Simulation summary

crystal & symmetry & functional & remark & E$_f$ [eV per atom] \\
\hline
GaAlInP$_3$ & Cm & PW91 & doubtful: it includes the strain energy of another functional's geometry & -0.42 \\